Calculated properties

| compound | system | method | smallest bond length d(Mo–Mo) [Å] | maximum Mo–Mo bond length [Å] | interatomic distance of the Mo-C bond (substrate to adsorbate) [Å] |
|---|---|---|---|---|---|
| bare Mo(110) | surface Mo atom (bonded to 10 Mo, and to C of the adsorbate; level with the adsorbate-free surface's top heavy atom; one of 2 alike) beside intact adsorbed benzotriazole, coverage 0.89 per nm² | r²SCAN+rVV10 | 2.62 | 3.17 | 2.40 |